{"formula": "BaSbP2", "sg": "C2/m", "xc": "HSEsol", "density of states within about 0.4 eV of the Fermi energy [states/eV per atom]": 0.037}